Compound & Symmetry & System & Method & Remark & Result \\
\hline
Pb3Hg3S2Se4 & P4mm & on the lattice of Pb3Cd3S2Se4 & DFT-PBE & doubtful & DOS within ~0.4 eV of E$_{F}$ 0.220 states/eV per atom \\
CrMo$_{7}$N$_{8}$ & Pmm2, No. 25 & under biaxial strain of +2.4% in the (001) plane, other dimensions fixed & DFT-PBEsol & - & DOS within ~0.4 eV of E$_{F}$ 0.510 states/eV per atom; half-trace of the in-plane stress tensor (compression negative) 20.15 GPa \\
C$_{5}$Ge$_{3}$Si$_{4}$Sn$_{4}$ & P3m1, No. 156 & - & DFT (LDA) & - & DOS within ~0.4 eV of E$_{F}$ 0.154 states/eV per atom \\
AlAu$_{2}$In$_{3}$Sb$_{6}$ & C222, No. 21 & at the lattice parameters of In$_{3}$Ga$_{2}$AlSb$_{6}$ & PBE+D3 & - & DOS within ~0.4 eV of E$_{F}$ 0.483 states/eV per atom \\